Computed values

PBEsol on HSE06 geometries gives substitutional Pd (PdSi) in silicon (Si) (charge -1, spin 1/2, about C1 symmetry, nucleus: Si with 3 Si at 2.34 to 2.38 Å and 1 Pd at 2.36 Å, 2.36 Å from the atom with the most spin) (remark: not the lowest state that a search found; the ground state is unsure) a net spin on the atom (in its Voronoi cell) of 0.106 electrons.

DD-PBE0 on HSE06 geometries predicts that B on Si's site next to a vacancy of C in 4H-SiC [P63mc] (4H polytype, charge 0, spin 1/2, on the hexagonal site of C and the quasi-cubic site of Si, about Cs symmetry, nucleus: Si with 3 C at 1.88 to 1.93 Å, 3.11 Å from the atom with the most spin, mean of 2 alike) has a net spin on the atom (in its Voronoi cell) of 0.094 electrons.

PBEsol on HSE06 geometries predicts that a substitutional W impurity at the Hf site (WHf) in baddeleyite-type hafnium oxide (charge -2, spin 1, about C1 symmetry, nucleus: W with 6 O at 2.03 to 2.36 Å, part of the defect and with the most spin) (remark: this charge is never the stable one) has a net spin on the atom (in its Voronoi cell) of 1.385 electrons.